Q: What does PBEsol ΔSCF on r2SCAN+rVV10 geometries give for a surface O atom (bonded to 2 Si, and to Hf of the adsorbate; 0.7 Å below the adsorbate-free surface's top heavy atom) beside intact adsorbed Hf(NEtMe)4 on amorphous SiO2 with 4.1 OH per nm² (coverage 0.69 per nm²) (remark: its lab check passed, but had no case like this; one small patch, and a learned potential made the glass; the surface is metastable, as it has a lower form; at best metastable, as a reacted form is lower)?
A: The oxygen 1s ionisation energy referred to the adsorbate-free surface's vacuum level after calibration against a single measured line is 537.37 eV and the O 1s chemical shift referenced to the substrate's own O 1s line is -0.80 eV.

Q: What does HSE06 ΔSCF on r2SCAN+rVV10 geometries give for an O atom (bonded to C, and to Hf of the surface; O-C 1.17 Å, O-surface Hf 2.48 Å; one of 2 alike) of intact adsorbed Mo(CO)6 on clean monoclinic HfO2(-111) slab (adsorption density 0.76 nm⁻²) (remark: its lab check passed, but had no case like this)?
A: The oxygen 1s ionisation energy referred to the adsorbate-free surface's vacuum level after calibration against a single measured line is 538.06 eV and the O 1s chemical shift referenced to the substrate's own O 1s line is 2.57 eV.